CdAlGaSe4 (C2) by PBEsol => E_mix (ref. CdGa2Se4 and CdAl2Se4, both I-4) 0.299 meV per atom